First-principles data

[r2SCAN on r2SCAN+rVV10 geometries] freestanding (100)-oriented tetragonal ZrO2 (P42/nmc) thin film with a thickness of 8 cation layers, indexed on a 3.6 × 3.6 × 5.2 Å cell, at -1.5% biaxial strain, bare (remark: not checked against measurements; the film left that phase as it relaxed, and what it became depends on the search): excess energy per surface area (mean of both faces, relative to the equally strained crystal) = 1.317 J/m², energy relative to the bulk monoclinic (P21/c) phase without strain = 473.9 meV per cation, magnitude of the difference between its faces' vacuum levels = 0.00 eV
[PBEsol on r2SCAN+rVV10 geometries] free-standing (101) slab of polar orthorhombic (Pca21) HfO2 with 8 cation layers, polar axis c, with 3 × (O replaced by 2 F) on each face per 36 Å² cell (remark: not checked against measurements; includes the effect of the field from its faces' net charge; it may have no barrier to the lower form; only metastable): excess energy per surface area (mean of both faces, relative to the crystal and free HF and H2O at 0 K) = -0.621 J/m², energy relative to the bulk monoclinic (P21/c) phase and free HF and H2O at 0 K = -116.4 meV per cation, energy change from the bare film (per O replaced by 2 F, taking up HF and giving off H2O, negative if favorable) = -1.962 eV
[one-shot HSE06 on r2SCAN+rVV10 orbitals and geometries] a free-standing (001) film of 2 cation layers cut from monoclinic (P21/c) Hf0.5Zr0.5O2, Hf and Zr in alternate planes, in-plane lattice relaxed, with areas as cut, bare (remark: not checked against measurements; the film left that phase as it relaxed, and what it became depends on the search): excess energy per surface area (mean of both faces, relative to the crystal) = 0.707 J/m², energy relative to the bulk monoclinic (P21/c) phase = 586.8 meV per cation